First-principles data

| crystal | case | theory | remark | stable charge state q at E_F = E_V (Si0.5Ge0.5) [e] | q (E_F at Si0.5Ge0.5 CBM) [e] |
|---|---|---|---|---|---|
| a Si vacancy near the interface of pseudomorphic Si0.5Ge0.5 on Si(001) | 2.1 Å into the Si0.5Ge0.5 from interface 1, at a site bonded to 2 Ge + 2 Si | DFT (r2SCAN) | one site in one model; shallow levels aren't counted; a nearby site is lower; a lower state of another sort isn't counted | 0.00 | -2 |
| interstitial H at the interface between SiO2 and Si0.5Ge0.5(001) strained to the Si lattice | 8.4 Å into the Si0.5Ge0.5 from interface 1, bonded to 1 Ge + 1 Si at charge +1, bonded to 1 Si at charge -1 | HISS | one site in one model; shallow levels aren't counted | 1 | -1 |